At the HSE06+D3(BJ) level, BiSbAlS4Cl (Cm) shows an aggregate shear-wave velocity VS of 2.386 km s⁻¹ and a θD^el of 285.9 K.

At the rigid-ion Morse (force field) level, ordered Ba₀.₂Sr₀.₄Ca₀.₄O (C2/m) shows an aggregate shear-wave velocity VS of 3.043 km s⁻¹ and a θD^el of 398.1 K.

According to MACE-MPA-0 (machine-learned potential), Ag₂CuO (C2/m) has an aggregate shear-wave velocity VS of 1.763 km s⁻¹ and a θD^el of 244.7 K.

According to DFT (PBEsol), Al₆Os₂FeTi₂Hf (Imm2) has an aggregate shear-wave velocity VS of 2.598 km s⁻¹ and a θD^el of 358.3 K.

According to r2SCAN meta-GGA, Bi₄Ba₃O₉ (R32) has an aggregate shear-wave velocity VS of 1.689 km s⁻¹ and a θD^el of 206.1 K.

According to MACE-MPA-0 (machine-learned potential), MgZn3Se3Te (Cm) has an aggregate shear-wave velocity VS of 2.072 km s⁻¹ and a θD^el of 232.7 K.

At the PET-OMat-S (machine-learned potential) level, Ru₆ZrHf₂Sc₃ (Immm) shows an aggregate shear-wave velocity VS of 2.814 km s⁻¹ and a θD^el of 365.4 K.

At the DFT (PBEsol) level, Au₂SiS₃ (Cmc2₁) shows an aggregate shear-wave velocity VS of 1.188 km s⁻¹ and a θD^el of 138.0 K.